Calculated properties

Calculations on atomic Mo adsorbed on Mo(110) precovered with 23.2 B per nm² (1.12 nm² cell) with rev-vdW-DF2 (remark: this method missed its lab check on clean surfaces) yield a ΔEf (reference: Mo(s)) of -0.56 eV and a ΔΔE_ads vs. clean surface (positive = weaker binding) of -1.68 eV.

With rev-vdW-DF2, we obtain for CCHCHC on Ru(0001) (remark: this method missed its lab check) a ΔE_form (ref. CH4(g) and H2(g)) of 3.38 eV.

With DFT-r2SCAN, we obtain for F interstitial defect in a low-density amorphous InGaZnO4 network (4.75 g cm⁻³) (at a site where it rests at charge -1 as a fluoride ion, with F bonded to Zn at 1.94 Å, Zn at 2.05 Å, Fermi level at the conduction band minimum, against ½F2) (remark: a learned potential made the glass; not checked against measurements; one site in one model) an energy of formation for charge state -1 of -3.05 eV.